A-type La₂O₃, defect pair of a substitutional Hf impurity at the La site and a substitutional Zr impurity at the La site (HfLa–ZrLa), net charge +2, at the O lattice position having 4 La atoms 2.37 to 2.45 Å away
functional: DFT-r2SCAN
remark: such values missed their lab check, which had only other elements
initial-state La 3d core-level binding-energy shift relative to the perfect crystal, averaged over 2 atoms 2.8 Å from the defect center: 0.39 eV
defect-induced change in the 3d binding energy of one lanthanum atom 4.0 Å from the center of the defect (initial-state model, relative to the perfect crystal): 0.17 eV
initial-state La 3d core-level binding-energy shift relative to the perfect crystal, averaged over 2 atoms 5.4 Å from the defect center: 0.47 eV

aqueous oxidation of the Si-Ge bond of Si(OH)-Ge at a corner of a ten-atom cage cut from silicon and capped with H, as on a (111) face, with Si elsewhere (a cluster model of SiGe) by H2O2, 3 extra explicit H2O, [etchant] = 1 M, multistep oxidation pathway
functional: r2SCAN-D4/SMD//B3LYP-D4
remark: this method missed its lab check; the change with temperature is unreliable; ωB97M-V's barriers for Ge and SiGe are far above those from measured etch rates
log10 of the Eyring rate constant per bond (s⁻¹) at 80 °C and 1 M etchant: 2.1

amorphous Ga₂O₃, O atom (bonded to 3 Ga at 1.87 to 1.97 Å), pristine, quenched model 5
functional: r2SCAN with semicore states
remark: such values missed their lab check; a learned potential made the glass
nuclear quadrupole coupling constant C_Q of ¹⁷O: 5.18 MHz

clean silicon (111) surface with its 2×2 adatom–rest-atom reconstruction, Si atom (bonded to 3 C and N) of intact adsorbed SiMe3(NMe2), surface coverage 0.65 nm⁻²
functional: PBEsol ΔSCF on r2SCAN+rVV10 geometries
remark: not checked against measurements; the real surface's full reconstruction is left out
Si 2p3/2 binding energy minus that of Si coordinated by one N and 3 C in gas-phase N-(trimethylsilyl)dimethylamine: 0.90 eV

fluorinated α-Al2O3(0001), with 15.3 bridging F per nm², after adsorbing 2.9 HF per nm², reaction HF(g) → HF(surface, split or whole), 1.37 nm² cell
functional: r2SCAN+rVV10
remark: not checked against measurements; a rebuilt layer, which a real surface needn't reach
mean ΔE_rxn from zero up to this coverage: -0.74 eV
incremental reaction energy, averaged from 1.5 per nm² up to this coverage: -0.92 eV

As dangling bond (backed by one As, one Ga and one In) with added O near the interface of Al₂O₃ on As-terminated In₀.₅Ga₀.₅As(001), depth 0.9 Å in the In₀.₅Ga₀.₅As, upper As-terminated (001) face against Al₂O₃, interface 1
functional: TASK
remark: one site in one model; a lower structure may be missing; the passivant also bonds to other atoms; the passivant doesn't stay bonded at the defect; the defect moves or rebonds away from this site; the same calculation in HSE06 missed its lab check
-1/-3 CTL relative to the In₀.₅Ga₀.₅As VBM: 0.32 eV

HfZrO4 (space group Pc), C on O's site next to W on Hf's site, polar orthorhombic phase, Hf and Zr in alternate (001) planes, charge +1, spin 1/2, on the O site with 2 Hf and 1 Zr at a mean 2.11 Å, about C1 symmetry, nucleus: O with 1 W at 2.07 Å, 1 Hf at 2.08 Å and 1 Zr at 2.22 Å, 2.6 Å from the atom with the most spin
functional: DFT-HSE06
remark: this charge is never the stable one
atomic p spin population ρp (PAW sphere): 0.054 electrons

La/F co-substituted tetragonal Hf₀.₅Zr₀.₅O₂ of space group P42/nmc, with La on 12.5% of cation sites and F on 6.25% of anion sites, zero pressure, one Hf₁₄Zr₁₄La₄O₆₀F₄ SQS
functional: DFT-r2SCAN
remark: not checked against measurements; the tetragonal cell is distorted, and is tetragonal only on average
one third of the trace of the optical dielectric tensor: 4.67